InRb3I4 (#65); HSE06; a-axis lattice constant 10.39 Å; unit-cell edge length b 14.69 Å; cell parameter along the c axis 5.199 Å
K2NiF4-type dicalcium silicate (#139), Ir at the Ca position (Ir_Ca), 1 in 10; PET-OMat-S (machine-learned potential); substitution energy 8.9 eV
Cd3Hg2SeTe4 (Imm2); r2SCAN+D3(BJ); direction-averaged hole mass m_h (harmonic mean) 0.114 m₀
Sn6Au3NiPd2 (#12), (110) face, 12.1 Å film; r2SCAN; average nearest-neighbour interatomic distance 2.665 Å; vertical distance between the film's topmost and bottommost nuclei 11.25 Å; minimum atomic pair distance r_min 2.560 Å
AlCu2Ta (#99), Ga at the Al position (Ga_Al), 1 in 8; HSE06; near-Fermi-level density of states (DOS, window half-width ≈ 0.4 eV) 0.287 states/eV per atom
15R-silicon carbide, Nb at the Si position (Nb_Si) (site 2 of 5), 1 in 20; PBEsol (remark: doubtful: two programs disagree under PBEsol); substitution energy 3.4 eV
CaNi4Si2 (P42/mnm), (001) surface, 9.0 Å film; WC; theoretical energy gap 0.0 eV
Y4AsPSe2 (#10), Sb at the P position (Sb_P), 1 in 4; r2SCAN; near-Fermi-level density of states (DOS, window half-width ≈ 0.4 eV) 0.316 states/eV per atom
Zn3MgS2Te2 (#6); PBEsol; G_Hill 21.76 GPa; E_Hill 57.66 GPa; Poisson's ratio from the Hill-averaged bulk and shear moduli 0.325
Ag2SrSi2 (#139); PBEsol; near-Fermi-level density of states (DOS, window half-width ≈ 0.4 eV) 0.305 states/eV per atom
CuRbO2 (#63); PBEsol; ΔH_f -1.0 eV per atom
SnLa2Ge2 (#127), neutral Sn on the Ge site (Sn_Ge), 30-atom cell, from the pure elements; PET-MAD-S 1.6 (machine-learned potential); formation energy 0.3 eV